Computed values

HfPdNiAl (P63mc, hexagonal), Au at the Ni position, 1 in 8; r2SCAN; cell parameter a 4.184 Å; unit cell dimension c 8.335 Å; average nearest-neighbor distance at the 11-coordinate dopant site 2.776 Å; lattice volume change on a per-atom basis 1.608 %
AuSn3 (C2, monoclinic); PBEsol; cell parameter a 12.92 Å; b lattice parameter 11.62 Å; unit cell dimension c 5.657 Å
KLi2VO4 (I-42m, tetragonal); HSE06; cell parameter a 5.306 Å; mass density 2.766 g/cm³; ⟨d_NN⟩ 1.913 Å; average distance from Li to its 4 nearest neighbors 2.092 Å
Mg2Ta2Ir3 (R-3m), Pt substituting for Ir (11-fold site), 1 in 12; r2SCAN; cell parameter a 4.432 Å; unit cell dimension c 21.80 Å; average nearest-neighbor distance at the 11-coordinate dopant site 2.828 Å; lattice volume change on a per-atom basis 0.338 %